Calculated properties

compound, symmetry, system, functional, remark, result
BaSrSeS, R3m, "(21-34) facet, BaSrSeS termination above BaSrSeS, from the bulk band edges", HSE06 hybrid DFT, -, conduction band minimum below the vacuum level 2.0 eV
Pt4B3, C2/c, "(110) surface, ending in B over Pt and PtB", r2SCAN meta-GGA, -, work function 5.3 eV
Ba2Y(CO3)2F3, Pbcn, "nitrogen at the oxygen position (NO), Wyckoff position 8d at (0.2, 0.12, 0.86)", r2SCAN with HSE06 band edges, -, full width at half maximum of the emission band at room temperature for electron capture at charge 0 0.85 eV
La2Pd2Bi, P4/mbm, "(110) facet, La termination above 2 Bi and, on the other side, Pd termination above La2Pd2", r2SCAN+rVV10, -, mean E_surf 1.14 J/m2; mean tensile surface stress τ (in-plane average) 1.2 N/m
CaCuN, P42/mmc, cobalt at the copper position (CoCu), DD-RSH-CAM, further charges may be stable, charge-state transition level (+/0) referenced to the VBM 1.26 eV; charge-state transition level (+/0) under the CBM 0.63 eV
C16H12CdCl2N4O2, C2/c, "(100) facet, H termination above H and C, from the bulk band edges", r2SCAN+rVV10, -, conduction band minimum below the vacuum level 2.7 eV
SrHf0.75Sn0.25O3, I4/mcm, configurationally random alloy, r2SCAN meta-GGA, "The cell didn't keep the structure that is given, since the atoms of one kind of site moved 0.32 Å together, so its values are those of a distorted form", mixing energy -8.8 meV/atom; interaction parameter Ω -0.234 eV per shared site; crystal density 7.32 g/cm^3; relative excess volume V^E/V_Vegard 0.1 %
zinc-blende BAs, -, "migration of the chlorine interstitial, singly positive", RPA+ on r2SCAN's orbitals, this method missed its lab check, migration energy for three-dimensional diffusion 1.63 eV
MgZnSe2, Pmc21, "interstitial magnesium (Mg_i), defect formation energy minimized over growth conditions", r2SCAN+rVV10 with HSE06 band edges, further charges may be stable, "formation energy (charge +2, Fermi level at VBM) -1.66 eV"
TlGaTe2, I4/mcm, "(101) facet, Te termination above TlGa, from the bulk band edges", r2SCAN+rVV10, -, conduction band minimum below the vacuum level 4.2 eV
zinc-blende SiGe, F-43m, "P on Ge's site next to P on Ge's site, an ordered alloy", r2SCAN meta-GGA, P_Ge–P_Ge(0) can rearrange into a lower defect; P_Ge–P_Ge can rearrange into a lower defect, charge-state transition level (+/0) referenced to the VBM 0.83 eV
monoclinic ZrO2, P21/c, nitrogen–titanium defect pair (NO–TiZr), HSE06 hybrid DFT, -, charge-state transition level (-/2-) referenced to the VBM 4.09 eV; charge-state transition level (-/2-) under the CBM 1.11 eV